DFT results

PBEsol run on H-saturated Si(100)-2×1 (two H per dimer, one on each Si), band of the symmetric Mo-O stretch of O bonded to Mo (one mode per cell) at the reacting site after the step Si-H* + MoO2Cl2 → Si-MoO2Cl* + HCl, simulation cell of 1.2 nm² (remark: the product may have lower forms) finished: mean length of the stretching bonds = 1.690 Å
r²SCAN+rVV10 run on a-SiO₂ terminated by OH at an areal density of 4.1 nm⁻², band of the O-H stretch of weakly hydrogen-bonded OH bonded to Si (one mode per cell) at the reacting site after the step O-H* + SiMe3Cl → O-SiMe3* + HCl, simulation cell of 1.5 nm² (remark: one small patch, and a learned potential made the glass; the product may have lower forms) finished: mean length of the stretching bonds = 0.962 Å, Cartesian force constant between the bond's two atoms (along the bond) = 48.8 eV/Å², hydrogen-bond length from H to C = 2.39 Å